Calculated properties

compound  symmetry  case  theory  remark  energy relative to the I-4 ordering with 100% unlike pairs [meV/atom]
AgAlGeO4  C2  -  SCAN  doubtful: it includes the strain energy of another functional's geometry  20.10
PbCuAsS4  I-4  I-4 order with 33% unlike pairs  BEEF-vdW  doubtful: it includes the strain energy of another functional's geometry  87.64
KNaCdSnS4  C2  -  WC  doubtful: it includes the strain energy of another functional's geometry  62.69
CdRb2GeSe4  C2  -  DFT-r2SCAN  -  44.36
KGaSiS4  C2  -  HSE12s  doubtful: it includes the strain energy of another functional's geometry  30.83